Computed values

## amorphous InGaZnO4, In atom (with a share of the trapped electrons; neighbours O at 2.12, 2.14, 2.27 and 2.44 Å; nearest metal In at 2.81 Å; 1.73 Å from the defect) at an O vacancy (charge 0; the missing O was bonded to 2 In and 1 Zn; nearest metals In at 1.7 Å, In at 2.0 Å, Zn at 2.6 Å, Ga at 3.4 Å and Ga at 3.7 Å)
r²SCAN results
remark: a learned potential made the glass
change in atomic-sphere s occupancy Δn_s (same atom, with the defect minus without): 0.14